Computed values

Calculations on bis(acetylacetonato)dioxomolybdenum adsorbed on a full inhibitor layer of acetic acid (bound by AcOH + OH* → C2H3O2* + H2O; 5.4 per nm²), less one molecule per cell, on amorphous Al2O3 surface bearing 7.2 OH groups per nm² (1.11 nm² of surface per supercell) with r²SCAN+rVV10 (remark: one patch of a glass that a learned potential made; the reference layer relaxed to a lower form; the slab has a lower form) yield a closest approach of the molecule's O to any surface Al atom of 2.73 Å, a vertical distance of the precursor's Mo above the undisturbed layer's highest heavy atom of -1.6 Å and a Bader charge of the adsorbate of -0.01 e.